Simulation summary

r2SCAN on HSE06 geometries gives an yttrium–copper defect pair (Y_{Hf}–Cuᵢ) in monoclinic HfO₂ (charge -1, spin 1/2, about C1 symmetry, nucleus: Hf with 7 O at 2.04 to 2.26 Å, 4.28 Å from the atom with the most spin) (remark: this charge is never the stable one) a net spin on the atom (in its Voronoi cell) of 0.021 electrons.
HSE06 hybrid DFT predicts that a manganese dopant on an indium site (Mn_{In}) in InP (μ_tot(q = 0) = 4 μB, μ_tot(q = -1) = 5 μB) (remark: depends on the cell's size) has a mass-weighted displacement ΔQ between the charge states (0/-1) of 1.20 amu^½ Å and a largest displacement of an atom between the charge states (0/-1) of 0.04 Å.
HISS predicts that H_i in a-In-W-Zn-O (In:W:Zn = 3:1:2) (averaged across sites) (remark: a learned potential made the glass; not checked against measurements) has an energy as a hydroxyl beside two trapped electrons less that as a hydride (charge -1) of -0.53 eV.
HSE06//r2SCAN+rVV10 predicts that the reaction H(surface) + HCl(g) → Cl(surface) + H2(g) on 4H-SiC(000-1)–H (one H per topmost C) after Cl substitution at 1.0 sites per nm² (cell area 0.98 nm²) (remark: r2SCAN+rVV10 missed its lab check on metals; on the hexagonally stacked one of this polytype's two terraces) has a mean reaction energy (from zero up to this coverage) of 0.94 eV.